Relaxed structures from a DFT study of Ni on Ga's site at the As core of the Lomer edge dislocation in GaAs (F-43m)

They can include metastable forms and reference structures, such as a clean host or a free molecule. Learned potentials proposed many of the starting structures, and made any amorphous part.

The defect in the dipole's cell (As280Ga279Ni, charge -3), relaxed in r2SCAN:
560
Lattice="19.9079 -20.1493 -2.0116 19.9108 20.1493 1.9971 0 0 16.0337" pbc="T T T"
Ga 19.94 -17.991 -0.017
As 22.045 -16.557 -0.008
As 18.071 -16.495 -0.012
Ga 24.44 -12.278 -0.009
Ga 16.546 -12.151 -0.009
Ga 20.449 -12.243 -0.007
Ga 12.632 -11.993 -0.009
As 26.517 -10.88 -0.01
As 18.533 -10.754 -0.006
As 22.462 -10.803 -0.008
As 10.617 -10.679 -0.004
As 14.638 -10.683 -0.006
Ga 8.628 -6.677 -0.003
Ga 12.597 -6.678 -0.005
Ga 16.501 -6.565 -0.006
Ga 20.38 -6.472 -0.008
Ga 24.406 -6.453 -0.009
Ga 32.581 -6.355 -0.012
Ga 28.516 -6.35 -0.011
As 10.613 -5.365 -0.004
As 6.723 -5.225 -0.004
As 14.504 -5.226 -0.004
As 18.359 -5.038 -0.007
As 22.329 -5.025 -0.008
As 26.381 -4.964 -0.01
As 34.685 -4.962 -0.013
As 30.55 -4.828 -0.012
Ga 9.396 -1.238 -0.008
Ga 11.829 -1.24 0
Ga 5.544 -0.819 -0.002
Ga 15.675 -0.821 -0.006
Ga 1.52 -0.729 -0.001
Ga 19.691 -0.739 -0.007
Ga 23.731 -0.69 -0.009
Ga 37.252 -0.663 -0.014
Ga 27.843 -0.581 -0.01
Ni 33.387 -0.564 -0.011
As 32.877 -1.892 1.81
Ga 35.932 2.171 1.911
Ga 32.256 2.624 1.877
As 19.534 -19.399 1.987
Ga 18.294 -15.095 1.989
Ga 22.257 -15.137 1.995
As 20.332 -13.663 1.998
As 24.349 -13.733 1.995
As 16.471 -13.524 1.997
Ga 18.535 -9.362 1.998
Ga 22.468 -9.358 1.996
Ga 26.517 -9.384 1.993
Ga 30.532 -9.394 1.993
Ga 10.615 -9.338 1.999
Ga 14.628 -9.338 1.998
As 8.605 -8.019 2.001
As 12.624 -8.019 2
As 16.579 -7.934 1.999
As 20.475 -7.898 1.997
As 24.476 -7.921 1.994
As 28.521 -7.87 1.989
Ga 10.612 -4.032 2
Ga 6.836 -3.862 2
Ga 14.387 -3.864 2
Ga 18.165 -3.623 1.997
Ga 22.145 -3.59 1.995
Ga 26.265 -3.493 1.989
Ga 34.749 -3.478 1.992
Ga 30.705 -3.304 1.998
As 8.787 -2.514 1.996
As 12.437 -2.515 2.003
As 5.111 -2.215 2.001
As 16.11 -2.214 1.998
As 20.052 -2.147 1.996
As 24.069 -2.115 1.993
As 36.957 -2.12 1.979
As 28.258 -2.016 1.979
Ga 8.179 1.911 2.001
Ga 13.045 1.912 1.999
Ga 4.048 2.103 2.002
Ga 17.178 2.1 1.997
Ga 21.193 2.15 1.996
Ga 25.136 2.209 1.99
Ga 28.795 2.669 1.962
As 10.616 3.107 2
As 6.241 3.47 2.001
As 14.99 3.466 1.999
As 19.095 3.586 1.998
As 23.068 3.641 1.997
As 26.775 3.937 1.997
As 34.278 3.904 1.987
As 30.541 4.258 1.986
Ga 8.606 7.723 2.001
Ga 12.633 7.723 2
Ga 16.705 7.868 1.998
Ga 20.697 7.902 1.997
Ga 24.593 8.007 1.995
Ga 28.511 8.163 1.994
As 10.619 9.244 2
As 14.628 9.266 1.999
As 18.684 9.337 1.998
As 22.606 9.397 1.996
As 26.503 9.469 1.995
Ga 24.634 13.588 1.994
Ga 16.735 13.695 1.999
Ga 20.754 13.681 1.997
As 18.808 15.125 1.997
As 22.776 15.112 1.996
Ga 33.209 -0.682 3.922
Ga 19.931 -18.007 3.994
As 22.034 -16.563 3.998
As 18.062 -16.508 3.996
Ga 24.437 -12.28 3.998
Ga 16.544 -12.151 4
Ga 20.446 -12.246 4.001
Ga 12.632 -11.991 4
As 26.515 -10.882 3.996
As 18.531 -10.755 4.002
As 22.459 -10.805 4
As 10.617 -10.678 4.004
As 14.637 -10.682 4.003
Ga 8.628 -6.677 4.005
Ga 12.597 -6.677 4.003
Ga 16.5 -6.565 4.003
Ga 20.377 -6.473 4.001
Ga 24.401 -6.456 3.997
Ga 28.496 -6.371 3.997
Ga 32.576 -6.38 4.005
As 10.613 -5.364 4.004
As 6.722 -5.225 4.004
As 14.503 -5.225 4.004
As 18.358 -5.037 4.001
As 22.327 -5.025 3.999
As 26.375 -4.967 3.991
As 34.679 -4.985 3.989
As 30.534 -4.859 3.984
Ga 9.393 -1.238 4
Ga 11.829 -1.239 4.008
Ga 5.538 -0.821 4.005
Ga 15.679 -0.821 4.002
Ga 1.514 -0.737 4.002
Ga 19.699 -0.74 4
Ga 23.745 -0.695 3.995
Ga 37.279 -0.699 3.974
Ga 27.851 -0.624 3.976
As 7.743 0.528 4.004
As 13.479 0.528 4.003
As 3.666 0.697 4.005
As 17.555 0.695 4.001
As 21.59 0.747 3.999
As 25.634 0.821 3.996
As 35.403 0.827 3.962
As 29.299 1.349 3.984
As 31.788 1.338 3.961
Ga 10.617 4.635 4.004
Ga 6.403 4.913 4.005
Ga 14.829 4.911 4.003
Ga 18.882 5.01 4.001
Ga 22.851 5.054 4
Ga 26.68 5.304 3.997
Ga 34.37 5.28 3.976
Ga 30.531 5.556 3.982
As 8.583 6.214 4.005
As 12.651 6.212 4.003
As 16.793 6.411 4.002
As 20.812 6.477 4.001
As 24.664 6.633 4.001
As 28.522 6.831 3.998
As 32.538 6.827 3.994
Ga 14.634 10.762 4.004
Ga 18.675 10.786 4.002
Ga 22.603 10.792 4
Ga 26.511 10.814 3.999
As 16.671 12.221 4.002
As 24.559 12.217 3.999
As 12.631 12.275 4.002
As 20.663 12.251 4
Ga 22.963 16.53 3.999
Ga 18.974 16.568 3.999
As 21.077 18.003 3.996
As 19.533 -19.403 6.005
Ga 18.287 -15.103 6.004
Ga 22.252 -15.142 6.003
As 20.326 -13.669 6.004
As 24.344 -13.737 6.002
As 16.471 -13.523 6.006
Ga 18.533 -9.362 6.006
Ga 22.466 -9.358 6.003
Ga 26.51 -9.393 6.003
Ga 10.615 -9.337 6.009
Ga 14.627 -9.338 6.007
As 8.605 -8.019 6.009
As 12.623 -8.019 6.008
As 16.578 -7.934 6.007
As 20.474 -7.898 6.005
As 24.474 -7.922 6.001
As 28.513 -7.882 5.999
Ga 10.611 -4.031 6.008
Ga 6.835 -3.861 6.008
Ga 14.386 -3.863 6.008
Ga 18.166 -3.623 6.005
Ga 22.145 -3.592 6.003
Ga 26.249 -3.515 5.999
Ga 34.793 -3.533 5.992
Ga 30.557 -3.384 5.998
As 8.787 -2.514 6.005
As 12.437 -2.514 6.012
As 5.109 -2.215 6.01
As 16.111 -2.214 6.006
As 20.054 -2.147 6.005
As 24.071 -2.116 6.002
As 36.963 -2.118 5.991
As 28.244 -2.023 5.996
As 32.805 -2.025 5.99
Ga 8.174 1.909 6.009
Ga 13.047 1.911 6.007
Ga 4.041 2.099 6.01
Ga 17.181 2.099 6.005
Ga 21.199 2.146 6.003
Ga 25.14 2.201 6
Ga 35.912 2.184 5.973
Ga 28.804 2.671 5.99
Ga 32.261 2.656 5.972
As 10.614 3.105 6.008
As 6.234 3.468 6.009
As 14.992 3.465 6.006
As 19.099 3.584 6.005
As 23.075 3.637 6.004
As 26.779 3.93 6.001
As 34.279 3.925 5.995
As 30.536 4.271 5.997
Ga 8.603 7.721 6.009
Ga 12.632 7.719 6.008
Ga 16.706 7.866 6.007
Ga 20.699 7.9 6.005
Ga 24.594 8.008 6.005
Ga 28.512 8.162 6.001
As 10.617 9.24 6.007
As 14.629 9.262 6.006
As 18.686 9.335 6.006
As 22.607 9.398 6.005
As 26.504 9.468 6.004
Ga 24.634 13.588 6.003
Ga 16.741 13.683 6.011
Ga 20.755 13.679 6.005
As 18.807 15.123 6.002
As 22.776 15.112 6.003
Ga 19.931 -18.007 8.015
As 22.034 -16.563 8.009
As 18.063 -16.508 8.013
Ga 24.435 -12.283 8.006
Ga 16.544 -12.151 8.013
Ga 20.445 -12.246 8.007
Ga 12.632 -11.991 8.016
As 26.512 -10.887 8.006
As 18.53 -10.755 8.01
As 22.458 -10.806 8.006
As 10.617 -10.678 8.013
As 14.637 -10.682 8.011
Ga 8.628 -6.677 8.014
Ga 12.597 -6.677 8.012
Ga 16.5 -6.565 8.011
Ga 20.376 -6.473 8.009
Ga 24.395 -6.461 8.007
Ga 28.481 -6.387 8.006
Ga 32.576 -6.39 8.005
As 10.612 -5.364 8.013
As 6.722 -5.224 8.013
As 14.503 -5.225 8.012
As 18.358 -5.037 8.01
As 22.326 -5.025 8.008
As 26.37 -4.972 8.007
As 34.681 -4.983 8.004
As 30.522 -4.873 8.005
Ga 9.392 -1.238 8.009
Ga 11.829 -1.238 8.017
Ga 5.537 -0.821 8.014
Ga 15.68 -0.821 8.011
Ga 1.514 -0.742 8.015
Ga 19.7 -0.741 8.01
Ga 23.746 -0.698 8.008
Ga 37.288 -0.708 8.003
Ga 27.846 -0.63 8.007
Ga 33.214 -0.647 8.005
As 7.742 0.528 8.013
As 13.479 0.528 8.011
As 3.663 0.696 8.015
As 17.556 0.695 8.01
As 21.593 0.746 8.009
As 25.635 0.818 8.009
As 35.411 0.823 8.002
As 29.291 1.347 8.006
As 31.778 1.344 8.005
Ga 10.615 4.632 8.012
Ga 6.399 4.911 8.013
Ga 14.83 4.909 8.011
Ga 18.885 5.007 8.009
Ga 22.855 5.05 8.008
Ga 26.687 5.297 8.007
Ga 34.37 5.286 8.004
Ga 30.532 5.56 8.006
As 8.58 6.21 8.012
As 12.65 6.209 8.011
As 16.795 6.408 8.01
As 20.816 6.474 8.008
As 24.67 6.628 8.007
As 28.523 6.831 8.007
As 32.538 6.831 8.005
Ga 10.618 10.743 8.015
Ga 14.637 10.751 8.013
Ga 18.679 10.78 8.013
Ga 22.603 10.793 8.008
Ga 26.511 10.814 8.008
As 16.673 12.212 8.013
As 24.56 12.217 8.007
As 12.628 12.259 8.013
As 20.662 12.251 8.009
Ga 22.962 16.528 8.007
Ga 18.98 16.557 8.006
As 21.074 18.003 8.006
As 19.534 -19.399 10.022
Ga 18.295 -15.095 10.02
Ga 22.257 -15.137 10.013
As 20.332 -13.663 10.011
As 24.348 -13.734 10.011
As 16.471 -13.524 10.016
Ga 18.534 -9.362 10.014
Ga 22.466 -9.36 10.011
Ga 26.51 -9.394 10.01
Ga 10.614 -9.338 10.018
Ga 14.627 -9.339 10.016
As 8.605 -8.019 10.017
As 12.623 -8.019 10.016
As 16.578 -7.934 10.015
As 20.474 -7.898 10.013
As 24.474 -7.923 10.012
As 28.513 -7.882 10.012
Ga 10.611 -4.031 10.017
Ga 6.835 -3.861 10.017
Ga 14.386 -3.863 10.017
Ga 18.166 -3.624 10.014
Ga 22.145 -3.592 10.014
Ga 26.249 -3.515 10.015
Ga 34.793 -3.533 10.015
Ga 30.557 -3.385 10.014
As 8.787 -2.514 10.014
As 12.436 -2.514 10.02
As 5.109 -2.215 10.019
As 16.111 -2.214 10.015
As 20.054 -2.147 10.014
As 24.071 -2.116 10.015
As 36.962 -2.118 10.014
As 28.244 -2.023 10.018
As 32.805 -2.025 10.019
Ga 8.174 1.91 10.018
Ga 13.047 1.911 10.016
Ga 4.041 2.099 10.021
Ga 17.182 2.099 10.014
Ga 21.199 2.146 10.014
Ga 25.14 2.201 10.017
Ga 35.912 2.185 10.031
Ga 28.805 2.67 10.023
Ga 32.261 2.656 10.037
As 10.614 3.105 10.017
As 6.234 3.468 10.018
As 14.992 3.465 10.016
As 19.1 3.584 10.014
As 23.075 3.637 10.014
As 26.78 3.93 10.013
As 34.279 3.925 10.014
As 30.536 4.271 10.015
Ga 8.601 7.716 10.017
Ga 12.632 7.715 10.016
Ga 16.708 7.862 10.015
Ga 20.701 7.897 10.013
Ga 24.594 8.007 10.01
Ga 28.513 8.162 10.013
As 10.615 9.233 10.016
As 14.63 9.256 10.015
As 18.688 9.329 10.014
As 22.608 9.397 10.011
As 26.505 9.468 10.011
Ga 24.634 13.589 10.011
Ga 16.747 13.678 10.015
Ga 20.756 13.678 10.014
As 18.807 15.124 10.014
As 22.775 15.113 10.012
Ga 19.94 -17.992 12.027
As 22.045 -16.557 12.016
As 18.071 -16.495 12.021
Ga 24.439 -12.279 12.016
Ga 16.546 -12.151 12.022
Ga 20.448 -12.243 12.016
Ga 12.632 -11.993 12.025
As 26.516 -10.882 12.017
As 18.532 -10.754 12.018
As 22.461 -10.804 12.016
As 10.617 -10.679 12.021
As 14.638 -10.683 12.019
Ga 8.628 -6.677 12.022
Ga 12.597 -6.678 12.02
Ga 16.5 -6.565 12.02
Ga 20.377 -6.473 12.017
Ga 24.4 -6.457 12.017
Ga 28.496 -6.371 12.015
Ga 32.575 -6.38 12.004
As 10.613 -5.365 12.021
As 6.722 -5.225 12.021
As 14.503 -5.226 12.021
As 18.358 -5.038 12.018
As 22.327 -5.025 12.018
As 26.375 -4.967 12.022
As 34.679 -4.986 12.018
As 30.534 -4.859 12.027
Ga 9.393 -1.238 12.017
Ga 11.829 -1.239 12.025
Ga 5.538 -0.82 12.024
Ga 15.679 -0.821 12.019
Ga 1.514 -0.737 12.029
Ga 19.699 -0.74 12.019
Ga 23.745 -0.695 12.022
Ga 37.279 -0.698 12.03
Ga 27.851 -0.624 12.038
As 7.743 0.528 12.023
As 13.479 0.528 12.02
As 3.666 0.697 12.026
As 17.555 0.695 12.019
As 21.59 0.747 12.018
As 25.634 0.821 12.021
As 35.404 0.828 12.042
As 29.301 1.348 12.028
As 31.789 1.337 12.049
Ga 10.616 4.633 12.021
Ga 6.402 4.912 12.023
Ga 14.829 4.909 12.02
Ga 18.884 5.009 12.018
Ga 22.852 5.052 12.019
Ga 26.681 5.303 12.017
Ga 34.37 5.28 12.033
Ga 30.531 5.555 12.031
As 8.582 6.212 12.022
As 12.651 6.21 12.021
As 16.794 6.409 12.02
As 20.814 6.476 12.018
As 24.665 6.633 12.013
As 28.523 6.83 12.015
As 32.538 6.827 12.016
Ga 10.618 10.743 12.018
Ga 14.637 10.751 12.018
Ga 18.68 10.779 12.016
Ga 22.604 10.791 12.015
Ga 26.511 10.814 12.015
As 16.674 12.211 12.018
As 20.663 12.25 12.017
As 24.559 12.217 12.015
As 12.628 12.259 12.019
Ga 22.962 16.528 12.018
Ga 18.98 16.557 12.022
As 21.074 18.003 12.02
Ga 33.213 -0.683 12.087
As 19.545 -19.393 14.022
Ga 18.304 -15.089 14.022
Ga 22.261 -15.135 14.021
As 20.338 -13.658 14.022
As 24.352 -13.732 14.02
As 16.473 -13.524 14.023
Ga 18.535 -9.362 14.023
Ga 22.468 -9.358 14.021
Ga 26.517 -9.384 14.02
Ga 30.532 -9.394 14.018
Ga 10.614 -9.338 14.025
Ga 14.628 -9.339 14.024
As 8.604 -8.019 14.026
As 12.624 -8.02 14.024
As 16.579 -7.935 14.024
As 20.476 -7.898 14.022
As 24.476 -7.921 14.021
As 28.521 -7.87 14.023
Ga 10.612 -4.032 14.025
Ga 6.836 -3.862 14.025
Ga 14.387 -3.864 14.025
Ga 18.165 -3.624 14.022
Ga 22.145 -3.59 14.021
Ga 26.265 -3.493 14.024
Ga 34.75 -3.478 14.014
Ga 30.707 -3.301 14.013
As 8.788 -2.514 14.022
As 12.437 -2.515 14.028
As 5.112 -2.215 14.028
As 16.11 -2.214 14.024
As 20.052 -2.147 14.023
As 24.069 -2.115 14.024
As 36.958 -2.12 14.026
As 28.259 -2.016 14.035
Ga 8.179 1.911 14.026
Ga 13.046 1.911 14.024
Ga 4.048 2.103 14.029
Ga 17.179 2.1 14.022
Ga 21.194 2.149 14.022
Ga 25.137 2.208 14.027
As 10.616 3.106 14.025
As 6.24 3.47 14.027
As 14.99 3.466 14.025
As 19.095 3.586 14.023
As 23.069 3.64 14.022
As 26.776 3.937 14.016
As 34.278 3.904 14.023
As 30.541 4.257 14.026
Ga 8.604 7.721 14.026
Ga 12.633 7.72 14.024
Ga 16.706 7.866 14.023
Ga 20.698 7.901 14.022
Ga 24.594 8.007 14.02
Ga 28.511 8.163 14.019
As 10.618 9.241 14.027
As 14.629 9.262 14.025
As 18.685 9.336 14.023
As 22.607 9.397 14.02
As 26.503 9.469 14.018
Ga 24.634 13.588 14.019
Ga 16.741 13.682 14.019
Ga 20.756 13.679 14.022
As 18.807 15.122 14.025
As 22.776 15.112 14.022
Ga 35.933 2.173 14.093
Ga 32.256 2.622 14.132
Ga 28.796 2.668 14.05
As 32.88 -1.889 14.201
As 7.748 0.529 16.03
As 13.477 0.528 16.029
As 3.675 0.698 16.032
As 17.55 0.695 16.027
As 21.579 0.749 16.026
As 25.614 0.819 16.026
As 35.317 0.76 16.018
As 31.881 1.133 16.022
As 29.326 1.344 16.024
Ga 10.617 4.635 16.03
Ga 6.405 4.914 16.031
Ga 14.828 4.911 16.028
Ga 18.882 5.01 16.027
Ga 22.85 5.055 16.026
Ga 26.681 5.301 16.023
Ga 34.373 5.276 16.021
Ga 30.524 5.559 16.023
As 8.584 6.214 16.031
As 12.651 6.213 16.03
As 16.792 6.412 16.028
As 20.811 6.478 16.027
As 24.665 6.632 16.024
As 28.518 6.834 16.023
As 32.538 6.824 16.022
Ga 14.634 10.762 16.028
Ga 18.675 10.786 16.027
Ga 22.603 10.792 16.025
Ga 26.511 10.813 16.024
As 16.671 12.221 16.028
As 24.559 12.217 16.024
As 12.631 12.275 16.03
As 20.662 12.251 16.026
Ga 22.963 16.53 16.026
Ga 18.975 16.568 16.029
As 21.077 18.003 16.029
